Simulation summary

Within r²SCAN, tetragonal Ba$_{2}$PbTiO$_{6}$ [P4/mmm, tetragonal] (at p = 8 GPa) is found to have an electron band mass of 0.30 mₑ.
Within GGA-PBE, AlN [Fm-3m] (at 1.5 GPa) is found to have an electron band mass of 0.41 mₑ.
Experimentally, AlAs (F-43m) has a bulk modulus of 78.1 GPa. wurtzite AlAs [P63mc] was studied in DFT-LDA, where its bulk modulus equals 75 GPa.
trigonal ordered Mg$_{0.5}$Zn$_{0.5}$O [P3m1, trigonal] (biaxially strained by +2% in the (0001) plane) was studied in GGA-PBEsol (remark: doubtful), where its hole effective mass (harmonic mean over directions) equals 0.706 mₑ.
LaAs3O9 [C2221] was studied in GGA-PBEsol, where its calculated VBM–CBM gap equals 2.98 eV.
tetragonal ordered Sn$_{0.125}$Ge$_{0.125}$Si$_{0.75}$ [P-42m, tetragonal] (uniaxial strain ∥ [110]: +2.25%) was studied in GGA-PBE, where its cell parameter a equals 5.703 angstrom, its lattice constant c equals 5.605 angstrom, its D$_{calc}$ equals 3.278 g cm⁻³, its mean distance to the closest neighbouring atom equals 2.428 angstrom, its shortest center-to-vertex distance in the Ge coordination polyhedron equals 2.441 angstrom and its longest Ge bond length in the first coordination shell equals 2.459 angstrom.
Within DFT-LDA, ilmenite CdSnO$_{3}$ [R-3, rhombohedral] (uniaxial strain ∥ [0001]: +3%) (remark: doubtful) is found to have a hole effective mass (harmonic mean over directions) of 2.362 mₑ.
Within LAK, rhombohedral IrNi$_{3}$Si$_{8}$ [R-3m, rhombohedral] is found to have an average DOS within approximately ±0.4 eV of the Fermi level of 0.226 states/eV per atom.
monoclinic Sr$_{2}$PtPd$_{3}$As$_{4}$ [Cm, monoclinic] was studied in GGA-PBE, where its average DOS within approximately ±0.2 eV of the Fermi level equals 0.439 states/eV per atom.
In4Ga3AlN8 [Pm] (+4.5% shear strain between [001] and [010]) was studied in PBE0@PBE, where its calculated VBM–CBM gap equals 2.01 eV.
Co5Pd [Amm2] (+3% biaxial strain in the (001) plane) was studied in GGA-PBEsol (remark: doubtful), where its ΔE vs. the undeformed cell equals 23.82 meV atom⁻¹.
cubic IrSn$_{2}$ [Fm-3m, cubic] (at p = 1 GPa) was studied in GGA-PBEsol, where its lowest q = 0 optical phonon frequency ν$_{opt}$ (minus sign if imaginary) equals 148.8 cm⁻¹.
Experiment gives unstrained GaAs (zincblende, F-43m) a band gap of 1.42 eV (298 K). Within HSE06@PBE, zinc-blende GaAs (biaxially strained by -2% in the (110) plane) is found to have a calculated VBM–CBM gap of 1.37 eV.
orthorhombic ordered Ge$_{0.5}$Si$_{0.5}$O$_{2}$ [Imm2, orthorhombic] was studied in HSE06@PBE, where its calculated VBM–CBM gap equals 6.16 eV.
Within rev-vdW-DF2, tetragonal Pb$_{2}$ZnSe$_{3}$ [I4/mmm, tetragonal] is found to have a volume per atom of 26.5 Å³/atom.
Within r²SCAN, a two-dimensional crystal of HfNBr is found to have an ionisation energy of 6.46 eV.
o-Ni$_{4}$B$_{3}$ (biaxially strained by -2% in the (001) plane) was studied in r²SCAN, where its longest Ni bond length in the first coordination shell equals 2.635 angstrom and its strain along the (001) plane normal equals 2.021 %.
Within EAM (force field), tetragonal Fe$_{2}$Co$_{3}$Ni$_{3}$ [P-4m2, tetragonal] (remark: without LO-TO splitting) is found to have a highest-frequency Γ mode without LO–TO splitting of 310 cm⁻¹.
Within GGA-PBE, TiSi3O8 [C2/m] (on the lattice of GeSi3O8) (remark: doubtful) is found to have an electron band mass of 2.35 mₑ.
monoclinic Cs$_{2}$LiGaH$_{4}$F$_{2}$ [C2/m, monoclinic] (uniaxial strain ∥ [001]: -1%) was studied in GGA-PBEsol (remark: doubtful), where its hole effective mass (harmonic mean over directions) equals 0.858 mₑ.
Within r²SCAN, rhombohedral Sr$_{3}$SbFeO$_{6}$ [R-3c, rhombohedral] is found to have a largest on-site spin moment of 3.530 μ_B.
Within PBE+D3(BJ), rhombohedral PbSnAs$_{2}$ [R3m, rhombohedral] (at p = 4 GPa) is found to have a cell parameter a of 4.018 angstrom, a lattice constant c of 25.46 angstrom, a D$_{calc}$ of 6.658 g cm⁻³, a mean distance to the closest neighbouring atom of 2.616 angstrom, a shortest center-to-vertex distance in the Pb coordination polyhedron of 2.729 angstrom and a longest Pb bond length in the first coordination shell of 2.729 angstrom.
Within optB86b-vdW, cubic Ba$_{2}$SbPO$_{6}$ [Fm-3m, cubic] (remark: doubtful: it includes the strain energy of another functional's geometry) is found to have a formation energy per atom of -2.33 eV per atom.
monoclinic Sc$_{2}$GaAl$_{3}$N$_{6}$ [Cm, monoclinic] (uniaxial strain ∥ [001]: -1%) was studied in GGA-PBEsol, where its longest Al bond length in the first coordination shell equals 1.981 angstrom and its mean lateral strain ε$_{lat}$ equals 0.294 %.